Calculations on NaV(NH₃)O₃ (P6₃, no. 173) with r2SCAN yield a mean electron mass of 29.00 m_e. With r2SCAN, we obtain for copper(II) molybdate-III a mean electron mass of 2.50 m_e. With r2SCAN+U, we obtain for Ca₂NiTe₄O₁₀Cl₂ (P1̄, no. 2) a mean electron mass of 1.80 m_e. With r2SCAN, we obtain for GdCu2InO4 (P-3m1) a mean electron mass of 0.53 m_e. Calculations on CH₅BN₂S (Pnma, no. 62) with r2SCAN+rVV10 yield a mean electron mass of 0.80 m_e. Calculations on CeUH₂Br₄ (P6̄m2, no. 187) with r2SCAN+rVV10 yield a mean electron mass of 39.00 m_e. Calculations on SrAu2GeS4 (I222) with r2SCAN+rVV10 yield a mean electron mass of 0.32 m_e. Calculations on Rb₄LiI₅ (R3̄m, no. 166) with r2SCAN+rVV10 yield a mean electron mass of 0.34 m_e. Calculations on Tl3LaPr2Te6 (C2/m) with r2SCAN+rVV10 yield a mean electron mass of 0.63 m_e. With r2SCAN+rVV10, we obtain for C₁₂H₉AgN₄O₃ (P1̄, no. 2) a mean electron mass of 10.00 m_e. Calculations on AgPbScF₆ (P3̄1c, no. 163) with r2SCAN yield a mean electron mass of 0.81 m_e. With r2SCAN+rVV10, we obtain for CoPt₃O₈ (R3̄m, no. 166) a mean electron mass of 5.60 m_e. With r2SCAN+rVV10, we obtain for KAg₂AsSe₃S (Cm, no. 8) a mean electron mass of 0.21 m_e. Calculations on C₁₅H₁₁ClO (P1̄, no. 2) with r2SCAN+rVV10 yield a mean electron mass of 5.20 m_e. With r2SCAN+rVV10, we obtain for C8H16N2O2 (P21/c) a mean electron mass of 7.30 m_e. Calculations on KBe₂ScF₈ (C2/m, no. 12) with r2SCAN yield a mean electron mass of 24.00 m_e.